Calculated properties

YAgS2 (yttrium silver sulfide) (space group P2/m, No. 10), (100) facet, 19.4 Å film | DFT (PBEsol) | ionization potential (IP) 5.11 eV
Ba-In compound BaIn (space group Cmcm, No. 63), (001) facet, 5.5 Å film | r2SCAN meta-GGA | ⟨d_NN⟩ 3.306 Å | vertical distance between the film's topmost and bottommost nuclei 3.856 Å | shortest interatomic contact 2.964 Å